PBEsol on r2SCAN geometries gives Cu_Ni substitutional defect in amorphous Ni55W45 (averaged over sites) (remark: the same calculation in r2SCAN missed its lab check; a learned potential made the glass; only 1 site gave a value; sites were chosen for an easy hop of the host's atom) an activation energy of the vacancy hop relative to Ni's own (barrier difference less binding) of 0.07 eV.
r²SCAN predicts that Rh_Ni substitutional defect in amorphous Ni60Nb40 (averaged over sites) (remark: this method missed its lab check; a learned potential made the glass; only 2 sites gave a value; sites were chosen for an easy hop of the host's atom) has an activation energy of the vacancy hop relative to Ni's own (barrier difference less binding) of -0.15 eV.
r²SCAN predicts that W_Ni substitutional defect in amorphous Ni50Ta50 (averaged over sites) (remark: this method missed its lab check; a learned potential made the glass; only 1 site gave a value; sites were chosen for an easy hop of the host's atom) has an activation energy of the vacancy hop relative to Ni's own (barrier difference less binding) of 0.23 eV.
RPBE on r2SCAN geometries gives Ir_Ni substitutional defect in amorphous Ni50Ta50 (averaged over sites) (remark: the same calculation in r2SCAN missed its lab check; a learned potential made the glass; only 2 sites gave a value; sites were chosen for an easy hop of the host's atom) an activation energy of the vacancy hop relative to Ni's own (barrier difference less binding) of 0.01 eV.